{"formula": "LaZn2GeN", "sg": "Cmcm", "xc": "optPBE-vdW", "V/N [Å^3/atom]": 17.5}
{"formula": "Ti4In", "sg": "Immm, No. 71", "xc": "PET-MAD-S 1.6 (machine-learned potential)", "V/N [Å^3/atom]": 18.0}
{"formula": "Sr2ZnNBi", "sg": "P2_1/m, No. 11", "xc": "hybrid DFT (HSE06)", "V/N [Å^3/atom]": 26.0}
{"formula": "Ti8V4PdAu3", "sg": "Cm, No. 8", "xc": "DFT (PBEsol)", "V/N [Å^3/atom]": 15.1}